crystal  space group  case  functional  mean distance to the nearest neighbour [Å]  mean distance from the Al site to its 4 nearest neighbours [Å]
GdAlO₃ (gadolinium orthoaluminate)  P3m1  lattice fixed to that of GdScO₃  DFT (LDA)  2.020  1.970